DFT results

formula & system & method & remark & transition-state energy (relative to the separated reactants) [eV] & activation barrier (from the adsorbed state) [eV] & reaction energy (from the separated reactants to the adsorbed products) [eV] & reaction energy (from the separated reactants to the separated products) [eV] \\
\hline
amorphous SiO$_{2}$ surface with an OH density of 4.1 nm⁻² & reaction O-H* + Mo(NtBu)2(NMe2)2 → O-Mo(NtBu)2(NMe2)* + HNMe2 (Mo(NtBu)2(NMe2)2 = bis(tert-butylimido)bis(dimethylamido)molybdenum) at a full inhibitor layer of (dimethylamino)trimethylsilane (bound by SiMe3(NMe2) + H* → SiC3H9* + C2H7N; 2.8 per nm²), 1.45 nm² of surface per supercell & ωB97M-V//r2SCAN+rVV10 & not checked against measurements; one patch of a glass that a learned potential made; the slab has a lower form & 1.17 & 2.00 & 1.12 & 0.63 \\